DFT results

We ran r²SCAN+rVV10 on the reaction O-[C3H9Si]* + Cu(dmap)2 → O-Cu(dmap)* + [C3H9Si]dmap (Cu(dmap)2 = bis(1-dimethylamino-2-propoxo)copper) at a full inhibitor layer of (dimethylamino)trimethylsilane (bound by SiMe3(NMe2) + H* → SiC3H9* + C2H7N; 2.8 per nm²), less one molecule per cell, on amorphous SiO2 with 4.1 OH per 100 Å² of surface (1.45 nm² surface unit cell) (remark: an unconfirmed saddle; one patch of a glass that a learned potential made; the slab has a lower form) and found that its shorter reacting Si-O distance at the transition state is 1.77 Å, its larger reactive Si-O separation at the transition state is 2.31 Å, its shorter reacting Cu-O distance at the transition state is 1.87 Å, its larger reactive Cu-O separation at the transition state is 2.45 Å and its dTS(Cu–N), reacting atoms is 2.13 Å.

When the reaction O-[C10H23Si]* + MoO2Cl2 → O-MoOCl2(O[C10H23Si])* at a full inhibitor layer of (dimethylamino)dimethyl(octyl)silane (bound by SiMe2(nOct)(NMe2) + H* → SiC10H23* + C2H7N; 2.7 per nm²) on amorphous Al2O3 with 7.2 OH per 100 Å² of surface (1.11 nm² surface unit cell) is calculated with r²SCAN+rVV10 (remark: an unconfirmed saddle; one patch of a glass that a learned potential made; the slab has a lower form), the shorter reacting Si-O distance at the transition state is 1.94 Å, the larger reactive Si-O separation at the transition state is 1.97 Å and the dTS(Mo–O), reacting atoms is 2.05 Å.